We ran r²SCAN on the (212) twin boundary in monoclinic HfO2 (remark: from thin grains and few k-points, so it can be tenths of an eV off; the two grains' band edges are offset, which narrows the gap) and found that its topmost occupied level with respect to the bulk VBM is -0.05 eV and its energy of the lowest empty state relative to the bulk conduction-band edge is 0.09 eV.

When the (01-12) twin boundary in corundum Al2O3 is calculated with GGA-PBEsol (remark: from thin grains and few k-points, so it can be tenths of an eV off), the topmost occupied level with respect to the bulk VBM is 0.06 eV and the energy of the lowest empty state relative to the bulk conduction-band edge is -0.22 eV.

We ran r²SCAN on the Σ7 (111) twist grain boundary in diamond-cubic Si (remark: from thin grains and few k-points, so it can be tenths of an eV off; may depend on the cell's size) and found that its topmost occupied level with respect to the bulk VBM is 0.03 eV and its energy of the lowest empty state relative to the bulk conduction-band edge is 0.22 eV.

When the Σ59 (7-13)[11-2] symmetric tilt grain boundary in diamond-cubic C is calculated with GGA-PBEsol (remark: from thin grains and few k-points, so it can be tenths of an eV off), the topmost occupied level with respect to the bulk VBM is -0.30 eV and the energy of the lowest empty state relative to the bulk conduction-band edge is -0.06 eV.